With r2SCAN+rVV10, we obtain for Pd(001) in contact with Pt2Si(101) (ThH2 type) a reversible work per unit area to separate the interface into two free surfaces of 3.16 J m⁻², a work of adhesion Wad (at most 2γ_metal) of 3.16 J m⁻², an angle of contact of 60 ° and an interfacial distance of 1.45 Å. Calculations on SrMg2As2(10-11) covered by Na3Sb(10-11) with r2SCAN+rVV10 yield a work per unit area to separate the interface into two free surfaces of 0.71 J m⁻², a shortest distance across the interface of 2.80 Å and an interface dipole (ID) of -0.67 eV. With r2SCAN+rVV10, we obtain for Ta(110) in contact with BaWO4(001) (scheelite type) (remark: this method failed its lab check) a reversible work per unit area to separate the interface into two free surfaces of 1.69 J m⁻², a work of adhesion Wad (at most 2γ_metal) of 1.69 J m⁻² and an angle of contact of 114 °. Calculations on TiN(001) in contact with Ti-terminated Ti3SiC2(0001) (312 MAX type) with r2SCAN+rVV10 yield a reversible work per unit area to separate the interface into two free surfaces of 2.88 J m⁻², a work of adhesion Wad (at most 2γ_metal) of 2.88 J m⁻², an angle of contact of 52 ° and an interfacial distance of 2.15 Å. With r2SCAN+rVV10, we obtain for Pm-3m TmTl(111) on Fm-3m BaS(100) (remark: this method failed a lab check: work of separation) a work per unit area to separate the interface into two free surfaces of 1.08 J m⁻². Calculations on P63/mmc SrAgP(10-12) on I4/mmm Rb2CaH4(001) with r2SCAN+rVV10 yield a work per unit area to separate the interface into two free surfaces of 0.51 J m⁻², a shortest distance across the interface of 1.85 Å and an interface dipole (ID) of 2.28 eV. With r2SCAN+rVV10, we obtain for SrZn2P2(0001) covered by rhombohedral CuAlO2(01-12) a work per unit area to separate the interface into two free surfaces of 0.64 J m⁻², a shortest distance across the interface of 2.13 Å and an interface dipole (ID) of -0.51 eV. Calculations on Pr(0001) covered by Fe4N(100) with r2SCAN+rVV10 yield a work per unit area to separate the interface into two free surfaces of 2.94 J m⁻², a shortest distance across the interface of 2.81 Å and a contact potential difference Φ(film) − Φ(substrate) of 0.84 eV. Calculations on ZnSnAs2(110) covered by Fe3Si(110) with r2SCAN+rVV10 (remark: this method failed a lab check: work of separation) yield a work per unit area to separate the interface into two free surfaces of 2.21 J m⁻². Calculations on BaSiO3(001) covered by hexagonal Si3N4(11-20) with r2SCAN+rVV10 yield a work per unit area to separate the interface into two free surfaces of 1.94 J m⁻², a shortest distance across the interface of 1.68 Å and an interface dipole (ID) of 2.60 eV. Calculations on Mg2Si(110) covered by CuInTe2(110) with r2SCAN+rVV10 yield a work per unit area to separate the interface into two free surfaces of 1.35 J m⁻², a shortest distance across the interface of 2.34 Å and an interface dipole (ID) of 0.48 eV. Calculations on CuAu(101) in contact with GeO2(110) (rutile structure) with r2SCAN+rVV10 (remark: this method failed a lab check: a work of adhesion's change between two substrates) yield a reversible work per unit area to separate the interface into two free surfaces of 0.97 J m⁻², a work of adhesion Wad (at most 2γ_metal) of 0.97 J m⁻² and an angle of contact of 108 °. With r2SCAN+rVV10, we obtain for I4/m Hf5Te4(110) on P2/c GdTaO4(001) (remark: this method failed a lab check: work of separation) a work per unit area to separate the interface into two free surfaces of 0.89 J m⁻². With r2SCAN+rVV10, we obtain for SrZn2As2(0001) covered by NiSb(10-11) (remark: this method failed a lab check: work of separation) a work per unit area to separate the interface into two free surfaces of 1.56 J m⁻². Calculations on SrBi2Ta2O9(100) covered by Bi2O3(10-1) with r2SCAN+rVV10 yield a work per unit area to separate the interface into two free surfaces of 0.48 J m⁻², a shortest distance across the interface of 2.08 Å and an interface dipole (ID) of -0.02 eV. With r2SCAN+rVV10, we obtain for Pm-3m ScRh3(110) on Pnma GdGaO3(001) (remark: this method failed a lab check: work of separation) a work per unit area to separate the interface into two free surfaces of 2.25 J m⁻².